PET-OMat-S (machine-learned potential) predicts that ZnHgCdSe3 in No. 44 has a lowest optical phonon at the zone centre (negative if imaginary) of 29.79 cm⁻¹.